r²SCAN run on Sc5InN6 (C2/m), (100) surface, 14.3 Å film finished: mean nearest-neighbour distance = 2.168 angstrom, slab thickness d between the centres of the outermost atoms = 12.76 angstrom, smallest interatomic separation = 2.110 angstrom
GGA-PBE run on monoclinic AlCu intermetallic (No. 12), (0 0 1) surface, slab thickness = 21.6 Å finished: mean nearest-neighbour distance = 2.530 angstrom, slab thickness d between the centres of the outermost atoms = 20.12 angstrom, smallest interatomic separation = 2.447 angstrom
GGA-PBE run on monoclinic lithium silver bromide (Li2AgBr3) (No. 12), (0 1 0) surface, slab thickness = 12.0 Å finished: mean nearest-neighbour distance = 2.627 angstrom, slab thickness d between the centres of the outermost atoms = 10.12 angstrom, smallest interatomic separation = 2.473 angstrom
GGA-PBE run on monoclinic ordered TiSi0.5Ge0.5(1 1 0) surface (No. 10), slab thickness = 9.1 Å finished: mean nearest-neighbour distance = 2.589 angstrom, slab thickness d between the centres of the outermost atoms = 7.454 angstrom, smallest interatomic separation = 2.538 angstrom
GGA-PBEsol run on aluminum oxide (Al2O3), (0001) film, ~9 Å thick, outermost Al replaced by Ga finished: mean nearest-neighbour distance = 1.822 angstrom, thickness between the outermost atoms = 6.864 angstrom, distance from a substituted site to the nearest host atom in the film = 1.763 angstrom
GGA-PBE run on RbCuTe (P4/nmm), (100) surface, 7.1 Å film finished: mean nearest-neighbour distance = 2.881 angstrom, slab thickness d between the centres of the outermost atoms = 5.336 angstrom, smallest interatomic separation = 2.603 angstrom
GGA-PBE run on zinc-blende AlP(1 1 0) surface, slab thickness = 9.7 Å finished: mean nearest-neighbour distance = 2.355 angstrom, slab thickness d between the centres of the outermost atoms = 8.138 angstrom, smallest interatomic separation = 2.330 angstrom
GGA-PBEsol run on trigonal As3BrCl2Zn6(10-10) surface (No. 157), slab thickness = 12.3 Å finished: mean nearest-neighbour distance = 2.359 angstrom, slab thickness d between the centres of the outermost atoms = 11.18 angstrom, smallest interatomic separation = 2.305 angstrom
GGA-PBEsol run on monoclinic strontium copper nitride (SrCu2N2) (No. 10), (1 1 0) surface, slab thickness = 5.0 Å finished: mean nearest-neighbour distance = 1.977 angstrom, slab thickness d between the centres of the outermost atoms = 3.307 angstrom, smallest interatomic separation = 1.820 angstrom
LDA run on tetragonal HfN2OTi2(1 1 0) surface (No. 107), slab thickness = 8.6 Å finished: mean nearest-neighbour distance = 2.068 angstrom, slab thickness d between the centres of the outermost atoms = 6.686 angstrom, smallest interatomic separation = 1.996 angstrom
GGA-PBE run on monoclinic AuAl intermetallic (No. 11), (0 1 0) surface, slab thickness = 8.7 Å finished: mean nearest-neighbour distance = 2.565 angstrom, slab thickness d between the centres of the outermost atoms = 6.784 angstrom, smallest interatomic separation = 2.520 angstrom
GGA-PBEsol run on LiCdO2 (R-3m), (11-20) surface, 6.4 Å film finished: mean nearest-neighbour distance = 2.001 angstrom, slab thickness d between the centres of the outermost atoms = 4.837 angstrom, smallest interatomic separation = 1.900 angstrom
GGA-PBE run on hexagonal Li3P (P63/mmc), (11-20) surface, 4.2 Å film finished: mean nearest-neighbour distance = 2.421 angstrom, slab thickness d between the centres of the outermost atoms = 2.551 angstrom, smallest interatomic separation = 2.358 angstrom
PBE+D3(BJ) run on NbW3S8 (Cm), sheet, 1 layer finished: mean nearest-neighbour distance = 2.413 angstrom, thickness between the outermost atoms = 3.151 angstrom, lattice parameter a = 3.207 angstrom, lattice constant b = 11.12 angstrom
GGA-PBE run on hexagonal ordered Hf0.5Zr0.5N(11-20) surface (No. 187), slab thickness = 6.3 Å finished: mean nearest-neighbour distance = 2.137 angstrom, slab thickness d between the centres of the outermost atoms = 4.743 angstrom, smallest interatomic separation = 2.067 angstrom
GGA-PBE run on indium nitride (InN), (11-20) surface, slab thickness = 7.2 Å finished: mean nearest-neighbour distance = 2.121 angstrom, slab thickness d between the centres of the outermost atoms = 5.454 angstrom, smallest interatomic separation = 2.084 angstrom
GGA-PBEsol run on trigonal tin oxide (SnO2) (No. 152), (0001) surface, slab thickness = 10.4 Å finished: mean nearest-neighbour distance = 1.945 angstrom, slab thickness d between the centres of the outermost atoms = 8.198 angstrom, smallest interatomic separation = 1.922 angstrom
PBE+D3(BJ) run on monoclinic BiSbSeTe2 (No. 6), sheet, 1-layer slab finished: mean nearest-neighbour distance = 2.950 angstrom, thickness between the outermost atoms = 7.531 angstrom, lattice parameter a = 4.214 angstrom, lattice constant b = 7.295 angstrom
GGA-PBEsol run on monoclinic aluminum tantalum oxide (AlTaO4) (No. 13), (0 0 1) surface, slab thickness = 9.8 Å finished: mean nearest-neighbour distance = 1.866 angstrom, slab thickness d between the centres of the outermost atoms = 8.968 angstrom, smallest interatomic separation = 1.824 angstrom
LDA run on BaSrCuO3 (Imm2), (010) surface, 4.0 Å film finished: mean nearest-neighbour distance = 2.064 angstrom, slab thickness d between the centres of the outermost atoms = 2.833 angstrom, smallest interatomic separation = 1.838 angstrom
GGA-PBE run on rhombohedral ordered Hf0.75Zr0.25N(11-20) surface (No. 166), slab thickness = 6.4 Å finished: mean nearest-neighbour distance = 2.169 angstrom, slab thickness d between the centres of the outermost atoms = 4.708 angstrom, smallest interatomic separation = 2.142 angstrom
GGA-PBE run on trigonal calcium zinc antimonide (CaZn2Sb2) (No. 164), (10-11) surface, slab thickness = 10.4 Å finished: mean nearest-neighbour distance = 2.756 angstrom, slab thickness d between the centres of the outermost atoms = 7.725 angstrom, smallest interatomic separation = 2.616 angstrom
GGA-PBEsol run on Pb5SeTe4 (I4/mmm), (110) surface, 9.6 Å film finished: mean nearest-neighbour distance = 3.091 angstrom, slab thickness d between the centres of the outermost atoms = 6.413 angstrom, smallest interatomic separation = 2.906 angstrom
GGA-PBE run on CoPt intermetallic, (11-20) film, ~8 Å slab cut parallel to {110} of the cubic parent structure, with Fe occupying the outermost Co sites finished: mean nearest-neighbour distance = 2.573 angstrom, thickness between the outermost atoms = 6.716 angstrom, distance from a substituted site to the nearest host atom in the film = 2.493 angstrom
GGA-PBEsol run on monoclinic ordered Hf0.5Zr0.5O2(0 1 0) surface (No. 11), slab thickness = 7.1 Å finished: mean nearest-neighbour distance = 2.008 angstrom, slab thickness d between the centres of the outermost atoms = 5.677 angstrom, smallest interatomic separation = 1.982 angstrom
GGA-PBEsol run on wurtzite TeZn(10-10) surface (No. 186), slab thickness = 14.8 Å finished: mean nearest-neighbour distance = 2.595 angstrom, slab thickness d between the centres of the outermost atoms = 12.85 angstrom, smallest interatomic separation = 2.520 angstrom
GGA-PBE run on GaBAs2 (P3m1), (11-20) surface, 5.6 Å film finished: mean nearest-neighbour distance = 2.178 angstrom, slab thickness d between the centres of the outermost atoms = 4.680 angstrom, smallest interatomic separation = 1.780 angstrom
GGA-PBEsol run on orthorhombic magnesium copper oxide (MgCuO2) (No. 31), (1 0 0) surface, slab thickness = 8.3 Å finished: mean nearest-neighbour distance = 1.894 angstrom, slab thickness d between the centres of the outermost atoms = 6.931 angstrom, smallest interatomic separation = 1.805 angstrom
r²SCAN run on rock-salt MgSe (Fm-3m), (001) surface, 10.9 Å film finished: mean nearest-neighbour distance = 2.670 angstrom, slab thickness d between the centres of the outermost atoms = 8.400 angstrom, smallest interatomic separation = 2.614 angstrom
GGA-PBEsol run on epsilon-Cu3Sn(1 0 0) surface (No. 59), slab thickness = 8.5 Å finished: mean nearest-neighbour distance = 2.601 angstrom, slab thickness d between the centres of the outermost atoms = 6.794 angstrom, smallest interatomic separation = 2.557 angstrom
GGA-PBE run on tetragonal B2CNi2Y(1 0 0) surface (No. 139), slab thickness = 5.3 Å finished: mean nearest-neighbour distance = 1.833 angstrom, slab thickness d between the centres of the outermost atoms = 3.740 angstrom, smallest interatomic separation = 1.451 angstrom
GGA-PBE run on fluorite-type CoSi2(1 1 1) surface (No. 225), slab thickness = 12.4 Å finished: mean nearest-neighbour distance = 2.306 angstrom, slab thickness d between the centres of the outermost atoms = 10.60 angstrom, smallest interatomic separation = 2.293 angstrom